{"compound": "bare Ni(111)", "system": "ordered monolayer of the phosphonic acid C12H11O3P (R-PO(OH)2 → RPO3H* + ½ H2, R = biphenyl-4-yl), 3.21 molecules per nm², 1 per cell", "method": "optB88-vdW on rev-vdW-DF2 geometries", "remark": "not checked against measurements; uncertain by about 0.2 μB", "Δμ_spin of the ferromagnetic slab (coated − uncoated) [μB per molecule]": 0.2}
{"compound": "pristine (0001) facet of Co", "system": "ordered monolayer of the thiol C18H38S (R-SH → RS* + ½ H2, R = octadecyl), 1-molecule cell, 4.76 molecules/nm²", "method": "optB88-vdW on rev-vdW-DF2 geometries", "remark": "not checked against measurements; uncertain by about 0.2 μB", "Δμ_spin of the ferromagnetic slab (coated − uncoated) [μB per molecule]": -0.7}